First-principles data

GaBNP (P-6m2), -0.5% biaxial strain in the (0001) plane; PET-OMat-S+D3(BJ) (machine-learned potential); lowest optical phonon frequency at Γ (imaginary shown as negative): -53.93 cm⁻¹
CuZrN2 (R-3m, rhombohedral); MACE-MPA-0 (machine-learned potential); lowest optical phonon frequency at Γ (imaginary shown as negative): -88.41 cm⁻¹
IrNi3Si4 (Pm, monoclinic); SevenNet-0 (machine-learned potential); lowest optical phonon frequency at Γ (imaginary shown as negative): 101.2 cm⁻¹
CaF2 (Fm-3m), +1% biaxial strain in the (111) plane, other dimensions held; DFT-r2SCAN; lowest optical phonon frequency at Γ (imaginary shown as negative): 244.4 cm⁻¹; direction-averaged optical dielectric constant: 2.179 [experimental value: unstrained CaF2 (Fm-3m): electronic permittivity 2.05]
GaAlN2 (Pmc21, orthorhombic), on the lattice of InAlN2; DFT-PBEsol; lowest optical phonon frequency at Γ (imaginary shown as negative): 141.3 cm⁻¹
fluorite-type CoSi2 (Fm-3m), -1% biaxial strain in the (001) plane; PET-OMat-S (machine-learned potential); lowest optical phonon frequency at Γ (imaginary shown as negative): 302.4 cm⁻¹
CsKAu2 (P4/mmm, tetragonal); DFT-PBE; lowest optical phonon frequency at Γ (imaginary shown as negative): 29.87 cm⁻¹
WSiC2 (P63mc), -3% biaxial strain in the (0001) plane; MACE-MPA-0 (machine-learned potential); lowest optical phonon frequency at Γ (imaginary shown as negative): 67.07 cm⁻¹
Fe2Co2PtNi (P4mm, tetragonal); EAM (force field); lowest optical phonon frequency at Γ (imaginary shown as negative): 108.3 cm⁻¹
SnSiGeO6 (P2); MACE-MPA-0 (machine-learned potential); lowest optical phonon frequency at Γ (imaginary shown as negative): -97.54 cm⁻¹
chalcopyrite CGSe (I-42d, tetragonal), +1.5% biaxial strain in the (001) plane, other dimensions held; DFT-PBE; lowest optical phonon frequency at Γ (imaginary shown as negative): 63.56 cm⁻¹
NaLiS2 (P63/mmc, hexagonal); DFT (LDA); lowest optical phonon frequency at Γ (imaginary shown as negative): 38.07 cm⁻¹
MgSiO3 (C2/m), -3% biaxial strain in the (100) plane; DFT (LDA); lowest optical phonon frequency at Γ (imaginary shown as negative): 143.0 cm⁻¹
TaMoSn2S8 (Pmm2); rev-vdW-DF2 (remark: doubtful: it relaxed to a cell whose proportions differ from the given one's by over 8%); lowest optical phonon frequency at Γ (imaginary shown as negative): -41.23 cm⁻¹
H4InNF4 (I4/mcm, tetragonal); PET-MAD-S 1.6+D3(BJ) (machine-learned potential); lowest optical phonon frequency at Γ (imaginary shown as negative): -448.4 cm⁻¹
YAu2Tl (Fm-3m); PET-OMat-S (machine-learned potential); lowest optical phonon frequency at Γ (imaginary shown as negative): 56.92 cm⁻¹